Calculated properties

harmonic transition-state theory on rev-vdW-DF2 predicts that the reaction Hf(CH3)* → Hf* + CH3* on Si-terminated HfSi(210) (axes b < c < a) (remark: this method missed its lab check on barriers) has a log10(k_1/s⁻¹), forward step, T = 200 °C of -2.0, a log10(k_1/s⁻¹), forward step, T = 300 °C of 0.6, a log10(k_1/s⁻¹), forward step, T = 400 °C of 2.5 and a 300 °C reverse rate constant per site at unit coverages, log10(k/s⁻¹) of 10.3.

r²SCAN with semicore states gives an O atom (bonded to 4 In at 2.13 to 2.40 Å) (the higher in coupling of 2 such) in amorphous oxide of In and Zn in the atomic ratio 5:1 (defect-free quenched configuration #5) (remark: such values missed their lab check; a learned potential made the glass) a C_Q(¹⁷O) of 3.60 MHz.